Calculations on rock-salt HfN (space group Fm-3m) with revTPSS yield a bulk modulus K of 286 GPa. Experimentally, HfN (Fm-3m) has a bulk modulus of 306 GPa (rock salt, from single-crystal elastic constants).